Calculated properties

Crystal	System	Method	Remark	Quadrupole coupling C_Q of ¹¹⁵In [MHz]
amorphous InGaZnO4 of low density (5.24 g/cm³)	In atom (bonded to 4 O and 1 H; to 5 O without the defect; 1.78 Å from the defect) at an O vacancy holding one H (charge -1; as H on metal; the missing O was bonded to 1 Ga and 2 Zn; nearest metals Zn at 1.3 Å, Zn at 1.6 Å, Ga at 1.7 Å, In at 3.1 Å and Zn at 3.5 Å)	LAK on r2SCAN geometries	such values missed their lab check, which had only other elements; a learned potential made the glass; metals trap two of the electrons, and in HSE06 such forms are almost never as stable as charge +1; the sign means little, as η is near 1	206